We ran PBE0-D3(BJ)//ωB97X-D3(BJ) on the gas-phase dissociative ionization e⁻ + AsH2(iPr) → AsH2⁺ + iPr + 2 e⁻ (remark: not checked against measurements) and found that its thermodynamic threshold energy at 0 K is 11.86 eV.
We ran PBE0-D3(BJ)//ωB97X-D3(BJ) on dissociative attachment of a free electron to an isolated TeH molecule to form Te⁻ and H (remark: not checked against measurements) and found that its thermodynamic threshold energy at 0 K is 0.80 eV.
When the gas-phase ion-pair formation e⁻ + AlCl2(OPh) → AlCl2⁺ + OPh⁻ + e⁻ is calculated with B2GP-PLYP-D3(BJ)//ωB97X-D3(BJ) (remark: not checked against measurements), the thermodynamic threshold energy at 0 K is 9.71 eV.
When the gas-phase dissociative ionization e⁻ + MeOCH2CH2OMe → CH3OCH2CH2OCH2⁺ (rearranged) + H + 2 e⁻ (parent molecule: 1,2-dimethoxyethane) is calculated with CCSD(T)//ωB97X-D3(BJ), the thermodynamic threshold energy at 0 K is 10.24 eV.
When the gas-phase electron-impact dissociative ionization IrOI + e⁻ → O⁺ + IrI + 2e⁻ is calculated with ωB97M-V//ωB97X-D3(BJ) (remark: not checked against measurements; a ground state's spin is unsure; spin-contaminated), the thermodynamic threshold energy at 0 K is 18.38 eV.
We ran r²SCAN-D4//ωB97X-D3(BJ) on the gas-phase dissociative ionization e⁻ + AlCl2(AsH3) → AlCl(AsH3) + Cl⁺ + 2 e⁻ (remark: not checked against measurements) and found that its thermodynamic threshold energy at 0 K is 16.71 eV.
We ran PBE0-D3(BJ)//ωB97X-D3(BJ) on the gas-phase dissociative ionization e⁻ + MoHCl → MoCl⁺ + H + 2 e⁻ (remark: not checked against measurements) and found that its thermodynamic threshold energy at 0 K is 10.50 eV.
We ran ωB97M-V//ωB97X-D3(BJ) on the electron-induced dipolar dissociation of gaseous WBr₆ into Br⁻ and WBr₅⁺ (remark: not checked against measurements) and found that its thermodynamic threshold energy at 0 K is 6.29 eV.
We ran r²SCAN-D4//ωB97X-D3(BJ) on the electron-induced dipolar dissociation of gaseous SiClBrI into Cl⁻ and SiBrI⁺ (remark: not checked against measurements) and found that its thermodynamic threshold energy at 0 K is 8.31 eV.
When the gas-phase dissociative ionization e⁻ + RuCpEt(CO)2 → RuCp(CO)2⁺ + C2H5 + 2 e⁻ is calculated with ωB97M-V//ωB97X-D3(BJ) (remark: not checked against measurements), the thermodynamic threshold energy at 0 K is 8.98 eV.
When the gas-phase dissociative ionization e⁻ + SiF3(OMe) → SiF3⁺ + OCH3 + 2 e⁻ is calculated with ωB97M-V//ωB97X-D3(BJ) (remark: not checked against measurements), the thermodynamic threshold energy at 0 K is 14.39 eV.
When the gas-phase dissociative electron attachment e⁻ + Mo(EtCp)(NO) → Mo(NO) + EtCp⁻ is calculated with ωB97M-V//ωB97X-D3(BJ) (remark: not checked against measurements; a ground state's spin is unsure; spin-contaminated), the thermodynamic threshold energy at 0 K is 1.98 eV.
When the gas-phase dissociative ionization e⁻ + InCl2(OSiMe3) → InCl2⁺ + OSiMe3 + 2 e⁻ is calculated with B2GP-PLYP-D3(BJ)//ωB97X-D3(BJ) (remark: not checked against measurements), the thermodynamic threshold energy at 0 K is 11.92 eV.
We ran r²SCAN-D4//ωB97X-D3(BJ) on the gas-phase ion-pair formation e⁻ + nPrCOOH → CH2C(O)OH⁻ + C2H5⁺ + e⁻ (parent molecule: butyric acid) (remark: not checked against measurements) and found that its thermodynamic threshold energy at 0 K is 9.90 eV.
We ran B2GP-PLYP-D3(BJ)//ωB97X-D3(BJ) on the gas-phase dissociative ionization e⁻ + ZnCl2(NHMe2) → ZnCl(NHMe2) + Cl⁺ + 2 e⁻ (remark: not checked against measurements) and found that its thermodynamic threshold energy at 0 K is 17.52 eV.
When the gas-phase dissociative ionization e⁻ + FeCp(SiH3)(CO) → FeCp(CO) + SiH3⁺ + 2 e⁻ is calculated with ωB97M-V//ωB97X-D3(BJ) (remark: not checked against measurements), the thermodynamic threshold energy at 0 K is 10.00 eV.